crystal & symmetry & case & theory & surface energy [J/m²] \\
\hline
KBaBAs2O8 & Cc & (22-1) surface & r2SCAN & 0.62 \\